DFT results

Compound  Space group  Case  Theory  Remark  Result
4H-silicon carbide  -  Mg_C, 4H phase, k site of the C sublattice, net charge +4, off-center relaxation of Mg to a vacancy–interstitial-type geometry, N_def = 1 x 10^20 cm^-3, no phonon scattering by free electrons or holes  HSE06 (partly with r²SCAN force constants) + T-matrix and Boltzmann transport  the same calculation in r2SCAN missed its lab check on dopants that give free carriers; the defect's scattering is probably a little low; from a small supercell, whose images affect the defect strongly; rough, as an atom is too loosely held to be harmonic  phonon thermal conductivity normal to the c-axis at 300 K 143 W/mK; c-axis lattice thermal conductivity κ_L at 300 K 121 W/mK
zinc-blende gallium arsenide  F-43m  O_As, N_defect = 1e20 cm^-3, charge state +1, free-carrier scattering omitted  HSE06 (partly with r²SCAN force constants) + T-matrix and Boltzmann transport  the same calculation in r2SCAN missed its lab check on dopants that give free carriers  LTC at 300 K with the defect modelled solely by its mass difference ΔM 39.5 W/mK